Compound, Symmetry, Method, Sommerfeld coefficient γ in r2SCAN [mJ/(mol K²)]
L10 PtHg, -, r²SCAN with the coupling to phonons, 1.28
BaZnAl3 intermetallic, I4mm, r²SCAN with the coupling to phonons, 5.54